r²SCAN predicts that Rb2MgCdF6 (space group Fm-3m) (+1.5% biaxial strain in the (001) plane) has a calculated smallest valence-to-conduction band gap at the same k-point of 5.920 eV.
r²SCAN+SOC predicts that Ba2Sb (space group I4/mmm, tetragonal) has an average volume per atom of 43.7 Å^3/atom.
GGA-PBEsol predicts that Al3B2NP4 (space group R3m, rhombohedral) has a DOS within ~0.2 eV of EF of 0.086 states/eV per atom.
GGA-PBEsol predicts that Ga2AlP3 (space group P3m1, trigonal) has an average volume per atom of 20.2 Å^3/atom.
WC gives Y2PtO2 (space group I4/mmm) a ΔHf of -2.73 eV atom⁻¹.
vdW-DF-cx predicts that VN2S6 (space group R3, rhombohedral) ((0001) in-plane biaxial strain of +2.25%) has a DOS within ~0.2 eV of EF of 0.387 states/eV per atom.
GGA-PBEsol gives NbPdS2 (space group P-6m2, hexagonal) (remark: without LO-TO splitting) a highest optical phonon frequency at Γ of 504 cm-1.
r²SCAN gives dicobalt carbide (Co2C) (space group Pnnm, orthorhombic) a room-temperature resistivity of 12.1 μΩ·cm.
GGA-PBEsol gives HfTi2 (space group P6/mmm, hexagonal) (cell parameters taken from HfZr2) (remark: without LO-TO splitting) a highest optical phonon frequency at Γ of 140 cm-1.
WC gives BeZnSe2 (space group R-3m, rhombohedral) a calculated band gap Eg of 0.00 eV.
r²SCAN gives Mg2Bi2O7 (space group C2/m) (remark: doubtful) a hole eff. mass (directional harmonic avg.) of 1.520 m₀.
GGA-PBEsol predicts that SnGeSi4 (space group Imm2, orthorhombic) (pressure: 1 GPa) has a softest optical mode frequency at q = 0 (negative if unstable) of 69.76 cm-1, an average lattice thermal conductivity at 300 K of 42.49 W/(m K) and an average κL at 300 K (isotopically pure) of 47.58 W/(m K).